Simulation summary

## 4H-silicon carbide, Cu$_\text{Si}$, polytype 4H, site Si_h, q = -2, unpaired electrons: 1, carrier scattering excluded, direction-averaged
PBEsol (partly with r2SCAN force constants) + T-matrix and Boltzmann transport results
remark: the same calculation in r2SCAN missed its lab check on dopants that give free carriers; the defect's scattering is probably a little low; leaves out scattering by the defect's spin or reorientation; rough, as it's largely extrapolated to long waves; rough, as its electronic state depends on the k-points; sensitive to a small gap between the defect's levels
lattice thermal conductivity at 300 K (1e21 defects/cm³): 50.3 W/(m K)

## sapphire (alumina), Fe$_\text{i}$, defect charge +3, spin moment 1 μ$_B$, n$_{def}$ = 1×10²⁰ cm⁻³, scattering by free carriers excluded, direction-averaged
PBEsol (partly with r2SCAN force constants) + T-matrix and Boltzmann transport results
remark: the same calculation in r2SCAN missed its lab check on dopants that give free carriers; the defect's scattering is probably a little low; leaves out scattering by the defect's spin or reorientation; sensitive to a small gap between the defect's levels
lattice thermal conductivity at 300 K (with only the defect's force-constant change, as if it had no mass): 27.6 W/(m K)

## alpha-gallium oxide in R$\bar{3}$c, F$_\text{i}$, direction-averaged, q = -1, n$_{def}$ = 1e20 cm⁻³, carrier-phonon scattering not included
HSE06 (partly with r2SCAN force constants) + T-matrix and Boltzmann transport results
remark: the same calculation in r2SCAN missed its lab check on dopants that give free carriers; the defect's scattering is probably a little low
lattice thermal conductivity at 300 K (free paths limited by boundaries to 20 nm): 5.32 W/(m K)
lattice thermal conductivity at 300 K (free paths limited by boundaries to 100 nm): 8.00 W/(m K)
lattice thermal conductivity at 300 K (free paths limited by boundaries to 1000 nm): 11.6 W/(m K)

## zinc telluride (ZnTe) in F$\bar{4}$3m, As$_\text{Zn}$, charge state +1, free-carrier scattering neglected, defect concentration 1 × 10²⁰ cm⁻³
r2SCAN + T-matrix and Boltzmann transport results
remark: this method missed its lab check on dopants that give free carriers
lattice thermal conductivity at 300 K (with only the defect's mass change): 18.0 W/(m K)

## carbon (C) in Fd$\bar{3}$m, Ar$_\text{i}$, charge-neutral
r2SCAN + T-matrix and Boltzmann transport results
remark: this method missed its lab check; rough, as it's largely extrapolated to long waves
lattice thermal conductivity at 300 K (1e21 defects/cm³): 207 W/(m K)

## indium gallium zinc oxide (ZnInGaO$_4$) in R3m, Gd$_\text{Ga}$, ordered structure, neutral defects, concentration 1 × 10²⁰ cm⁻³, directionally averaged
PBEsol (partly with r2SCAN force constants) + T-matrix and Boltzmann transport results
remark: the same calculation in r2SCAN missed its lab check; the real, disordered material conducts heat much less well
lattice thermal conductivity at 300 K (free paths limited by boundaries to 20 nm): 4.71 W/(m K)
lattice thermal conductivity at 300 K (free paths limited by boundaries to 100 nm): 7.75 W/(m K)
lattice thermal conductivity at 300 K (free paths limited by boundaries to 1000 nm): 12.7 W/(m K)

## wurtzite zinc oxide in P6$_3$mc, Fe$_\text{i}$, q = +3, S = 5/2, without phonon–carrier scattering, orientational average
r2SCAN + T-matrix and Boltzmann transport results
remark: this method missed its lab check on dopants that give free carriers; the defect's scattering is probably a little low; leaves out scattering by the defect's spin or reorientation
lattice thermal conductivity at 300 K (1e17 defects/cm³): 47.9 W/(m K)
lattice thermal conductivity at 300 K (1e18 defects/cm³): 46.6 W/(m K)
lattice thermal conductivity at 300 K (1e19 defects/cm³): 38.8 W/(m K)
lattice thermal conductivity at 300 K (1e20 defects/cm³): 20.1 W/(m K)
lattice thermal conductivity at 300 K (1e21 defects/cm³): 6.47 W/(m K)

## zinc-blende ZnSe in F-43m, Sb on Se's site, charge -1, no free-carrier scattering, 1e20 defects/cm³
r2SCAN + T-matrix and Boltzmann transport results
remark: this method missed its lab check on dopants that give free carriers; the change in the bonds probably reaches beyond the atoms calculated
lattice thermal conductivity at 300 K (with only the defect's mass change): 17.3 W/(m K)

## diamond-cubic germanium in Fd$\bar{3}$m, Ir$_\text{Ge}$, -1 charge state, excluding phonon scattering by free carriers
PBEsol (partly with r2SCAN force constants) + T-matrix and Boltzmann transport results
remark: the same calculation in r2SCAN missed its lab check on dopants that give free carriers; rough, as its electronic state depends on the k-points; the host's gap nearly or wholly closes in this functional; the force constants are rough; sensitive to a small gap between the defect's levels
lattice thermal conductivity at 300 K (1e17 defects/cm³): 48.9 W/(m K)
lattice thermal conductivity at 300 K (1e18 defects/cm³): 45.2 W/(m K)
lattice thermal conductivity at 300 K (1e19 defects/cm³): 34.4 W/(m K)
lattice thermal conductivity at 300 K (1e20 defects/cm³): 16.3 W/(m K)
lattice thermal conductivity at 300 K (1e21 defects/cm³): 4.45 W/(m K)

## rutile tin dioxide in P4$_2$/mnm, Cl$_\text{O}$, direction-averaged, q = +1, n$_{def}$ = 1e20 cm⁻³, carrier-phonon scattering not included
PBEsol (partly with r2SCAN force constants) + T-matrix and Boltzmann transport results
remark: the same calculation in r2SCAN missed its lab check on dopants that give free carriers; the defect's scattering is probably a little low
lattice thermal conductivity at 300 K (with only the defect's force-constant change): 31.1 W/(m K)

## baddeleyite-type hafnium oxide, Au$_\text{Hf}$, q = -3, Au relaxed into a vacancy–Au_i-like complex, phonon–electron scattering omitted, n$_{def}$ = 1 × 10^20 cm^-3, directional avg.
r2SCAN + T-matrix and Boltzmann transport results
remark: this method missed its lab check on dopants that give free carriers; the defect's scattering is probably a little low; the host's anharmonic force constants fit less well than usual
lattice thermal conductivity at 300 K (free paths limited by boundaries to 20 nm): 4.04 W/(m K)
lattice thermal conductivity at 300 K (free paths limited by boundaries to 100 nm): 5.42 W/(m K)
lattice thermal conductivity at 300 K (free paths limited by boundaries to 1000 nm): 7.11 W/(m K)